DFT (r2SCAN) run on V_OH defect (one H inside an O vacancy) in a-In-W-Zn-O with In:W:Zn = 3:1:2, mean over sites (remark: a learned potential made the glass; not checked against measurements) finished: lowest single-hop barrier (charge +1, from H on metal to a hydroxyl) = 1.02 eV, lowest single-hop barrier (charge +1, H moves among the metals) = 1.26 eV
hybrid DFT (HSE06) run on hexagonal lanthanum(III) oxide, La-site Ge, net spin 0 μB at charge -1 and 1 μB at charge -2 (remark: one charge is never the lowest (negative U); one vibration describes it poorly; the host also self-traps holes; such values missed their lab check) finished: emission width at 0 K (hole capture at charge -2) = 0.41 eV